Cr3Al in Pm-3n, Pb substituting for Al, 1 in 8
functional: BLYP
electronic DOS in a window of about ±0.4 eV centered on the Fermi energy: 0.730 states/eV per atom

PdPt2Ca3Sr in R3m, #160
functional: r²SCAN+SOC
electronic DOS in a window of about ±0.4 eV centered on the Fermi energy: 0.299 states/eV per atom
energy relative to the composition-weighted average of Ca4Pt2Pd and Sr4Pt2Pd in their R-3m forms: 3.610 meV atom⁻¹

FeSi in Pm-3m, Ga substituting for Si, 1 in 16
functional: hybrid DFT (HSE06)
electronic DOS in a window of about ±0.4 eV centered on the Fermi energy: 0.069 states/eV per atom

AgAu3Pd3 in P6_3/m, #176
functional: hybrid DFT (HSE06)
remark: doubtful: the average over energy may be far from the value at the Fermi level itself, and can even change the other way
electronic DOS in a window of about ±0.4 eV centered on the Fermi energy: 0.305 states/eV per atom